Calculated properties

We ran PBEsol on trigonal ordered In₀.₅Sc₀.₅N (space group P-3m1) (P-3m1 ordered phase, 25% dissimilar pairs) and found that its E_rel (reference: P-3m1 ordering, 50% unlike pairs) is -9.718 meV per atom.